Simulation summary

Within GGA-PBEsol, YBeSi (P6₃/mmc) is found to have a net magnetic moment μ of 0.0 μB/atom.
tin(II) bromide iodide (Pnma) was studied in r²SCAN, where its shear elastic modulus equals 6 GPa and its modulus of elasticity equals 15 GPa.
Within Boltzmann equation in PET-MAD, on a structure that the potential relaxed and DFT didn't, CuPd4O5 (Cccm) (temperature: 300) is found to have a relative coherence contribution to the lattice thermal conductivity at 300 K (BTE, machine-learned potential) of 1.35 %, a four-phonon scattering fraction for heat-carrying phonons at 300 K (BTE, MLIP) of 8.7 %, a phonon mean free path at which the normalized cumulative κ_L reaches 0.5 (BTE with an MLFF, T = 300 K) of 108.8 nm, a MLIP lattice thermal conductivity in the a direction at 300 K from the phonon BTE of 40.05 W/(m·K), a lattice thermal conductivity κ_b at 300 K from BTE calculations with an ML potential of 28.89 W/(m·K) and a lattice thermal conductivity along the c axis at 300 K (BTE, MLIP) of 38.57 W/(m·K).
Within Boltzmann equation in r2SCAN, BaMg₄SnSb₂ (R-3m) (temperature: 300) is found to have a κ_l,avg (300 K, phonon BTE, r2SCAN) of 5.38 W/(m·K), a lattice contribution to the thermal conductivity along the least conducting axis at 300 K, calculated by solving the BTE with the r²SCAN functional of 4.51 W/(m·K), a κ_L,max/κ_L,min at 300 K (r2SCAN, BTE) of 1.29, an average frequency-normalised phonon linewidth at 300 K (Boltzmann transport, r2SCAN) of 0.95 % and an off-diagonal share of the lattice thermal conductivity at 300 K from r2SCAN Boltzmann transport of 1.82 %.
gallium antimonate (I4₁md) (temperature: 300, bands: hse06, carriers: electrons, doping: 19) was studied in AMSET (r2SCAN's bands fitted to HSE06's, with spin-orbit coupling), where its Seebeck coefficient calculated with AMSET at 300 K and an electron concentration of 10¹⁹ cm⁻³ equals -116 uV/K, its (S²σ)_max (n-type, T = 300 K, AMSET) equals 3.7 μW/(cm K²), its maximum n-type power factor along the best axis at 300 K (AMSET) equals 4.3 μW/(cm K²), its thermoelectric power factor (PF) anisotropy ratio, best/worst axis, with electron doping optimised for the best axis (AMSET, T = 300 K) equals 1.3 and its peak n-type ZT at 300 K with an assumed lattice thermal conductivity equals 0.10.
Within TASK, Ti2SnO6 (C2/c) is found to have an excess of the minimum direct energy gap over E_g (DFT, TASK functional) of 0.05 eV.
ScZr2N3 (Immm) was studied in r2SCAN with the coupling to phonons, where its Sommerfeld constant γ from r2SCAN equals 5.33 mJ/(mol K²).
Within r2SCAN, of the electrons alone, at long wavelengths, GaAlO₃ (Cc) is found to have a birefringence of 0.037 and an optical refractive index of 1.639.
Within r2SCAN+rVV10, Pt₃Bi₂Sb (P6₃/mmc) is found to have a ρ_calc of 14.10 g cm⁻³, a signed distance to the hull of all other phases (positive above) of 13 meV atom⁻¹, an E_coh per atom of 4.64 eV/atom and an electronic DOS g(E_F) of 0.38 per eV per atom.
Within G0W0@r2SCAN, Cs2Pt (P63/mmc) is found to have a G0W0 onset of fast impact ionisation for electrons of 4.3 eV, a calculated E_g (G0W0, as used in the ionization rates) of 2.27 eV, a G0W0 onset energy for rapid impact ionization by hot holes of 8.2 eV and a one-shot GW lifetime of electrons 15 eV above the bottom of the conduction band of 0.91 fs.
Within r²SCAN, dimagnesium silicate (P-3m1) is found to have a formation enthalpy of -3.0 eV/atom. In experiments on Mg2SiO4 (Pnma), the formation enthalpy is -2176.9 kJ/mol (single crystal, 298.15 K, HF solution calorimetry).
K₄Cu₃O₂(BO₃) (P2₁/m) was studied in r2SCAN+U, where its bulk modulus B equals 33 GPa.